## Mg2K2SbP (space group #74)
rev-vdW-DF2 results
remark: doubtful: it includes the strain energy of another functional's geometry
energy of mixing from KMgSb and KMgP in the P4/nmm structure: 22.75 meV/atom